Computed values

ordered SnS1.6Se0.4 (C2/m, No. 12), atomically thin sheet, N = 2 layers | LDA | calculated smallest direct gap: 0.903 eV
Au13Cu3 (Amm2, No. 38), Pt dopant on an Au site (PtAu) (site 4 of 7), substituted fraction x = 1/26 | r2SCAN-L | density of states within about 0.4 eV of the Fermi energy: 0.280 states/eV per atom
gamma-germanium selenide, Sn dopant on a Ge site (SnGe) (site 1 of 2), substituted fraction x = 1/16 | MS0 | calculated energy gap between occupied and unoccupied states: 0.167 eV
ThCrS3 (Pnma, No. 62), (100)-oriented surface, 7.1 Å thick film | PBEsol (remark: not the ground state; doubtful: the cells may differ in a second way, such as a distortion that only some of them made, so their differences needn't come from the stated change) | surface energy per unit area: 0.85 J/m²